r²SCAN with HSE06 band edges + a polaron self-interaction correction predicts that the Cd_Al defect in ordered Ga₀.₁₂₅Al₀.₈₇₅N [No. 8] (ordered alloy, 2a site coordinated by 4 N at an average distance of 1.90 Å, under the growth conditions most favorable for this defect, Δμ_Cd = 0 eV and Δμ_Al = -2.23 eV relative to the elemental phases) (remark: not converged with the cell's size; not checked against measurements) has a formation energy with Fermi level at valence band top (charge 0) of 4.11 eV.

r²SCAN-D4//ωB97X-D3(BJ) gives the gas-phase dissociative electron attachment e⁻ + Cu(NH2)(acac) → Cu(acac)⁻ + NH2 (acac: acetylacetonato) (remark: not checked against measurements; the double hybrid and the other functionals disagree) a thermochemical threshold energy at 0 K of 2.22 eV.

optB86b-vdW gives 3-layer WS₂ with AbA BcB CaC stacking (site order: bottom to top, uppercase = anion) (remark: not checked against measurements) a valence band maximum relative to the vacuum above of -5.452 eV and a conduction band minimum relative to the vacuum above of -4.211 eV.

optB88-vdW//r²SCAN+rVV10 predicts that the reaction N-H* + GeCl4 → N-GeCl3* + HCl on amorphous Si₃N₄ with 4.3×10¹⁴ cm⁻² NH₂ and 4.3×10¹⁴ cm⁻² NH (1.16 nm² of surface per supercell) (remark: not checked against measurements; its edge-sharing tetrahedra may be unusually reactive; one patch of a glass that a learned potential made; the adsorbed by-product has given its proton to another atom; the slab has a lower form) has a reaction energy (from the separated reactants to the adsorbed products) of -0.53 eV and a desorption energy of the gaseous product of 0.37 eV.

r2SCAN gives interstitial H in amorphous In-Ga oxide (In:Ga = 1:2) (charge +1, as a hydroxyl whose O is bonded to Ga at 1.85 Å, In at 2.20 Å, with the next O 1.59 Å from H) (remark: a learned potential made the glass; this method's wavenumbers just missed their lab check) a harmonic O-H stretch wavenumber of 2941 cm-1, a O-H bond length of 1.003 Å and a Bader charge of H of 0.63 e.

rev-vdW-DF2//r²SCAN+rVV10 predicts that the reaction Cl* + H* → HCl(g) (recombinative desorption) at neighbouring atoms of two dimers in one row (Si-Cl and Si-H) on otherwise H-terminated Si(001)-(2×1) with one Ga atom as the dimer partner of the first atom (no hydrogen adsorbed on gallium, 2.36 nm^2 supercell) (remark: not checked against measurements) has a reaction energy (to the separated products) of 3.01 eV, a reaction energy (to the adsorbed products, before desorption) of 2.74 eV and a desorption energy of the gaseous product of 0.27 eV.

B2GP-PLYP-D3(BJ)//ωB97X-D3(BJ) predicts that gaseous Pt(OH)⁻ (singlet, anion of: hydroxoplatinum) has an electronic energy of the triplet relative to the singlet of 0.56 eV.

a mean-field microkinetic model on optB88-vdW//rev-vdW-DF2 (worse than guessing on published processes) predicts that thermal ALD of Ir on Ir(111) from Ir(CH2CHCHCH2)Cp, then NH3, then H2 (doses: 10 Pa for 2 s then 100 Pa for 10 s then 100 Pa for 10 s, with 5 s purges) (remark: this model missed its lab check; the model has no sink for the precursor's carbon, so any that stays limits growth; self-limited growth, with solid C favoured) has a net Ir growth per cycle (300 °C) of 0.15 atoms/nm² and a net Ir growth per cycle (400 °C) of 1.4 atoms/nm².